Simulation summary

Calculations on Li2HF (Pmc21) with r²SCAN yield an electronic contribution to the dielectric constant from r2SCAN of 2.28.
With r²SCAN, we obtain for RbC<sub>2</sub>O<sub>2</sub> (C2/m, monoclinic) an electronic contribution to the dielectric constant from r2SCAN of 2.60.
Calculations on calcium titanate (R3c, rhombohedral) with r²SCAN yield an electronic contribution to the dielectric constant from r2SCAN of 5.23. In the lab, CaTiO3 (Pnma) shows an electronic permittivity of 6 (300 K).
Calculations on CsGaTeSe (C2/m, monoclinic) with r²SCAN yield an electronic contribution to the dielectric constant from r2SCAN of 4.74.
With r²SCAN, we obtain for CsNbWO<sub>6</sub> (Cc, monoclinic) an electronic contribution to the dielectric constant from r2SCAN of 4.61.
Calculations on Be2In2Te5 (C2) with r²SCAN yield an electronic contribution to the dielectric constant from r2SCAN of 8.44.
With r²SCAN, we obtain for NaZrMnH<sub>6</sub> (F-43m, cubic) an electronic contribution to the dielectric constant from r2SCAN of 8.83.
With r²SCAN, we obtain for CsHICl (Pbcm) an electronic contribution to the dielectric constant from r2SCAN of 2.83.
With r²SCAN, we obtain for CaZn(SCN)<sub>4</sub> (P-1, triclinic) an electronic contribution to the dielectric constant from r2SCAN of 3.16.